YGe2NbO6 (010) [Amm2], 9.3 Å thick layer; HISS; computed smallest direct gap: 4.465 eV
ScAsSe [Pnma]; r²SCAN; computed smallest direct gap: 0.764 eV
YMoN3 (110) [P2_1/m], 11.9 Å thick layer; HISS+SOC; computed smallest direct gap: 2.948 eV
GaAl2PSb2 (010) [Cm], 4.2 Å thick layer; GGA-PBEsol; computed smallest direct gap: 1.513 eV
ordered In0.5Ga0.5S [Cm], isolated sheet, 3 monolayers; HSE03; computed smallest direct gap: 2.743 eV
alpha-LiNbWO6 (100), 7.0 Å thick layer; HSE; computed smallest direct gap: 4.260 eV
ordered Sc0.2In0.6Al0.2N (100) [Imm2], 6.9 Å thick layer; HSE03; computed smallest direct gap: 1.470 eV
ordered In0.25Al0.75As (11-20) [P3m1], 10.2 Å thick layer; r²SCAN; computed smallest direct gap: 1.836 eV